Computed values

r²SCAN+rVV10 predicts that the etch step *NH + HBr(g) → Br (on 1 Ti) + *NH-H (HBr splitting its H-Br bond; once the site has reacted with 1 HBr) on (100)-oriented TiN with a clean surface (1.16 nm² cell) has a product-state length of the new N-H bond of 1.05 Å.